Q: What does PET-MAD-S 1.6 (machine-learned potential) give for dibarium nitride(10-11) surface in R-3m, no. 166 (6.7 Å film)?
A: The surface energy is 0.28 J/m2.

Q: What does DFT-r2SCAN give for Pt5Ni(10-10) surface in P-62m, no. 189 (4.1 Å film)?
A: The net moment is 0.73 μB/atom.

Q: What does r²SCAN+SOC give for half-Heusler HfRuSb(1 1 0) surface (17.7 Å film)?
A: The work function is 4.08 eV.

Q: What does DFT-HSE06 give for Ge substituting for Si (site 1 of 2) in MoSi7C8 in I-4m2 (1 in 14) (remark: doubtful: it includes the strain energy of another functional's geometry)?
A: The substitution energy is 1.28 eV.

Task: estimate the DFT-HSE06 result for Rb2SrCdAs2 in P-4m2.
Answer: theoretical widest gap near the Fermi level 1.125 eV and theoretical gap between filled and empty levels 1.125 eV

Task: estimate the HSE12s result for HfNiP in Pnma, no. 62.
Answer: density of states within about 0.4 eV of the Fermi level 0.350 states/eV per atom

Q: What does DFT-r2SCAN give for Mn4Co3Ni in Fmm2?
A: The transverse speed of sound in a polycrystal is 4.108 km/s and the elastic Debye temperature is 629.6 K.

Q: What does DFT-PBEsol give for WMn2Ga in Fm-3m, no. 225?
A: The lattice constant a is 5.834 Å, the density is 12.16 g/cm³, the mean distance to the nearest neighbour is 2.526 Å and the shortest distance between two atoms is 2.526 Å.

Q: What does r²SCAN+SOC give for AuPd2InSn2(10-10) surface in P-3m1, no. 164 (15.9 Å film)?
A: The density of states within about 0.2 eV of the Fermi level is 0.449 states/eV per atom.

Q: What does WC give for VZn3Pt5 in Imm2, no. 44?
A: The density of states within about 0.4 eV of the Fermi level is 0.669 states/eV per atom.

Q: What does DFT-HSE06 give for N_B in Mg2Rh5B4 in Fmmm, no. 69 (25% N)?
A: The density of states within about 0.4 eV of the Fermi level is 0.252 states/eV per atom.

Q: What does HSEsol give for RhPt2Zn(1 0 0) surface in I4/mmm, no. 139 (7.7 Å film)?
A: The net moment is 0.23 μB/atom.

Q: What does GAM give for the (11-20) surface of TaRuGe in P-6m2 (4.3 Å film) (remark: doubtful)?
A: The density of states within about 0.2 eV of the Fermi level is 1.218 states/eV per atom.

Task: estimate the MVS result for Hf3Se(1 0 0) surface in I-4, no. 82 (10.8 Å film).
Answer: work function 3.22 eV

Task: estimate the DFT-r2SCAN result for Nb4Mn4Ni4Al3Ga in P-43m, no. 215.
Answer: density 7.701 g/cm³, mean distance to the nearest neighbour 2.574 Å, lattice constant a 5.950 Å, mean distance from Al to its 8 nearest neighbours 2.575 Å and mean distance from Ga to its 8 nearest neighbours 2.582 Å

Q: What does DFT-r2SCAN give for Ga_Sn (site 2 of 2) in MgGeSn2O6 in R3, no. 146 (1 in 8)?
A: The lattice constant a is 5.368 Å, the lattice constant c is 14.39 Å, the mean distance from the doped site to its 6 nearest neighbours is 2.020 Å and the change in volume per atom is -2.340 %.